Formula, Case, Method, Remark, Segregation energy from the same sort of site in bulk CoSi2 (negative if bound) (most stable site) [eV]
B substituting for Si at the Σ11 (113)[1-10] symmetric tilt grain boundary in fluorite CoSi2, 1.07 solute atoms per nm², DFT-r2SCAN, not checked against measurements, -1.25